Computed values

| crystal | space group | case | method | result |
|---|---|---|---|---|
| molybdenum(IV) telluride | - | two-dimensional crystal, in-plane εxx = εyy = -1.2% | GGA-PBE | mean distance to the nearest neighbour 2.722 Å; height between the outermost atoms 3.645 Å; shortest distance from Te to its first shell of neighbours 2.722 Å; longest distance from Te to its first shell of neighbours 2.722 Å |
| A7 elemental antimony | - | uniaxial strain ∥ [0001]: +2.4%, transverse dimensions constant | GGA-PBE | mean distance to the nearest neighbour 2.947 Å; shortest distance from Sb to its first shell of neighbours 2.947 Å; longest distance from Sb to its first shell of neighbours 2.947 Å |
| ordered GeS0.5Se0.5 | Pmc21 | ε_biax = +3% in the (001) plane, all other strains zero | rev-vdW-DF2 | mean distance to the nearest neighbour 2.498 Å; shortest distance from S to its first shell of neighbours 2.430 Å; longest distance from S to its first shell of neighbours 2.522 Å |
| cadmium monoxide | - | two-dimensional crystal | GGA-PBE | mean distance to the nearest neighbour 2.230 Å; height between the outermost atoms 0.239 Å; lattice constant a 4.453 Å; mean distance from the Cd site to its 4 nearest neighbours 2.230 Å |